| Compound | Symmetry | System | Method | Remark | Result |
|---|---|---|---|---|---|
| bixbyite yttrium sesquioxide | - | Al substituting for Y adjacent to an O-site vacancy (Al$_{\mathrm{Y}}$–V$_{\mathrm{O}}$), charge +2, C1 symmetry, local vibrational mode: the highest of 3 | r²SCAN | its lab check passed, but had no case like this; the structure may be metastable in r2SCAN | harmonic wavenumber 665 cm-1; harmonic vibrational frequency with ¹⁸O substituted for ¹⁶O at an O site 1.82 Å from the defect Al atom 660 cm-1 |
| bare Ge(100), with buckled dimers (p(2×2)) | - | O atom (bonded to H and C) of intact adsorbed CF3COOH, coverage 0.78 per nm² | PBEsol ΔSCF on r2SCAN+rVV10 geometries | not checked against measurements | O 1s CLS vs. gaseous CF$_3$COOH (O site bonded to H and C) -3.90 eV |
| third transition state in the aqueous cleavage of the Ge-O bond of GeF3-OSi(OH)3 (a cluster model of a silicate of Ge) by HF | - | 3 further explicit waters, etchant at 1 mol/L, associative path; at this point: H transfer | ωB97M-V/SMD//B3LYP-D4 | - | WBI(Ge–O_leaving) 0.45; IAO partial charge of the central Ge 1.87 e; leaving-oxygen IAO charge -0.88 e |
| decomposition of adsorbed SiClCH3 to adsorbed SiCH3 and adsorbed Cl on silicon-terminated HfSi(210) (indexed with b < c < a) | - | - | r2SCAN+rVV10//rev-vdW-DF2 | the same calculation in rev-vdW-DF2 missed its lab check; the saddle has no imaginary mode on a rigid slab; the top lies below the separated reactants or products | activation barrier relative to the adsorbed reactant 0.07 eV |
| cobalt metal (Co) | Fm-3m, no. 225 | substrate-free layer, 1.84 nm thick, parallel to the (110) plane, 15 atomic layers | GGA-PBEsol | a lower magnetic state may have been missed | maximum atomic magnetic moment 1.82 μ_B; lowest signed atom-resolved magnetic moment (positive along the largest moment) 1.58 μ_B; signed sum of atomic magnetic moments in the 15-atom cell 24.52 μ_B |
| (OH + H)/GaAs(110) (one Ga-OH bond per top Ga, one As-H bond per top As) | - | Cl atom (in Cl3Ti; bonded to Ti; accepting an H bond from O; one of 3 alike) of the adsorbed product of the step O-H* + TiCl4 → O-TiCl3* + HCl, coverage 0.74 per nm² | PBEsol ΔSCF on r2SCAN+rVV10 geometries | its lab check passed, but had no case like this; the surface is metastable, as it has a lower form; the product may have lower forms | BE(Cl 2p3/2) relative to E$_{vac}$ of the surface prior to adsorption (single-line experimental calibration) 204.17 eV |
| 2H-MoTe$_2$ (P63/mmc) with a substitutional Ta_Mo density of 5.4×10²⁰ cm⁻³ (4.17% of the Mo sublattice) | - | bulk layered crystal, periodic array of neutral dopants, at the undoped r2SCAN+rVV10 lattice, no spin-orbit coupling | LAK on r2SCAN+rVV10 geometries | the same calculation in HSE06 missed its lab check | calculated host band gap change from the same number of free holes alone (jellium countercharge, no dopant atoms) -0.001 eV |
| amorphous SiO2 with 2.1 OSiMe3 and 2.1 OH per nm² | - | surface O atom (bonded to Si; accepting an H bond from O; 3.5 Å below the adsorbate-free surface's top heavy atom) beside reacted 1,3-dimethylimidazol-2-ylidene (turned into C5H9N2 (with H from the slab, with no bond to the surface)), coverage 0.69 per nm² | PBEsol ΔSCF on r2SCAN+rVV10 geometries | its lab check passed, but had no case like this; one small patch, and a learned potential made the glass; the surface is metastable, as it has a lower form; other products may be lower | BE(O 1s) relative to E$_{vac}$ of the surface prior to adsorption (single-line experimental calibration) 534.85 eV; O 1s BE shift from the substrate signal -2.69 eV |
| zinc-blende indium monophosphide | F-43m, no. 216 | interstitial H atom (H$_{\mathrm{i}}$), charge 0, spin 1/2, about C3v symmetry, nucleus: P with 1 H at 1.46 Å and 3 In at 2.57 Å, 3.02 Å from the atom with the most spin | DD-PBE0 on HSE06 geometries | this charge is never the stable one; the isotropic part lacks core polarization | isotropic ³¹P hyperfine coupling constant 276 MHz; axial hyperfine parameter b of phosphorus-31 (with A∥ = a + 2b) -12.1 MHz |
| bare Mo(110) surface | - | band of the rock of CH3 bonded to three Mo (the higher in wavenumber of 2 such; one mode per cell) at the reacting site before the step Me* → CH2* + H* (earlier: Me is adsorbed alone), 1.1 nm² cell | GGA-PBEsol | such values missed their lab check in r2SCAN+rVV10 | harmonic wavenumber 584 cm-1 |
| HfSiO4 | I41/amd | P on Si's site next to Y on Hf's site, charge +1, spin 1/2, about Cs symmetry, nucleus: O with 1 Si at 1.59 Å, 1 Hf at 2.12 Å and 1 Y at 2.35 Å, 2.52 Å from the atom with the most spin | PBEsol on HSE06 geometries | - | isotropic part of the ¹⁷O hyperfine tensor -0.65 MHz; ¹⁷O anisotropic hfi parameter (A∥ − a)/2 -6.29 MHz; quadrupolar coupling constant χ of oxygen-17 -2.57 MHz; integrated spin magnetization in the atom's Voronoi volume 0.040 electrons |
| reaction Cu(CH3N(CH3)CH2C(CH3)O)(dmap)* → Cu(dmap)* + CH3N(CH3)CH2C(CH3)O* on Al/Cu-terminated θ-CuAl2(101) | - | dmap: 1-dimethylamino-2-propoxide | harmonic transition-state theory on optB88-vdW//rev-vdW-DF2 | the same calculation in rev-vdW-DF2 missed its lab check on barriers; a bond is so stretched that an adsorbate may be little more than its pieces | log10 k$_{fwd}$ (s⁻¹) at 200 °C 9.2; log10 k$_{fwd}$ (s⁻¹) at 300 °C 9.8; log10 k$_{fwd}$ (s⁻¹) at 400 °C 10.2 |
| amorphous In-Zn oxide (In:Zn = 2:1) | - | In atom (bonded to 6 O; 3.96 Å from the defect) at an O vacancy (charge +2; the missing O was bonded to 4 In; nearest metals In at 2.4 Å, In at 2.5 Å, In at 2.5 Å, In at 2.7 Å and Zn at 3.5 Å) | HSE06 on r2SCAN geometries | such values missed their lab check, which had only other elements; a learned potential made the glass | nuclear quadrupole interaction constant C_Q(¹¹⁵In) 99 MHz |
| dizinc stannate (Zn$_2$SnO$_4$) | P4$_1$22, no. 91 | Mo substituting for Zn (Mo$_{\mathrm{Zn}}$), on the 4a site with 6 O neighbours at a mean 2.13 Å | DD-RSH-CAM | a lower state may be missing; less sure for a partly filled d or f shell; the host's gap may be too wide | (4+/3+) thermodynamic transition level above the valence band edge 1.39 eV; (4+/3+) thermodynamic transition level below the conduction band edge 3.39 eV; (3+/2+) thermodynamic transition level above the valence band edge 2.21 eV; (3+/2+) thermodynamic transition level below the conduction band edge 2.56 eV; (2+/1+) thermodynamic transition level above the valence band edge 3.12 eV; (2+/1+) thermodynamic transition level below the conduction band edge 1.66 eV |
| alpha-aluminum(III) oxide | - | Mo substituting for Al (Mo$_{\mathrm{Al}}$), net spin 0 μB at charge +3 and 1 μB at charge +2 | DD-r2SCAN | such values missed their lab check | vertical luminescence energy for conduction-band electron capture, initial defect charge +3 6.69 eV; vertical optical transition energy for electron ionization at q = +2 9.30 eV; vertical emission energy for recombination of a valence band hole with the defect in charge state +2 0.85 eV; vertical absorption energy for exciting a valence band electron to the defect at charge +3 3.46 eV |
| GaP | F-43m | As on Ga's site at the P core of the 90° Shockley partial, Burgers vector 1/6⟨112⟩, line along ⟨110⟩, glide plane (111), core structure: glide set, with the double-period reconstruction, one defect per 15.4 Å of line | r²SCAN | not checked against measurements | charge transition level ε(+2/+1) in the bulk, relative to the VBM 0.43 eV; charge transition level ε(+1/0) in the bulk, relative to the VBM 0.87 eV |